DFT results

We ran r²SCAN+rVV10 on one HF molecule in amorphous SiO2 (densified) (bottleneck geometry for a single cell: centre to nearest atom of the empty glass 1.9 Å, ring composition 10 Si and 10 O, shortest guest–glass separation H···O 1.55 Å) (remark: the glass is a bond-switching model; a lower path may be missing) and found that its site-to-site jump distance across the barrier is 4.2 angstrom, its maximum host-atom displacement between the endpoints of the migration step is 0.4 angstrom, its single-hop migration barrier from the shallower site (coarser settings) is 0.41 eV and its ΔE‡ for that one hop from the deeper to the shallower site (coarser settings) is 0.71 eV.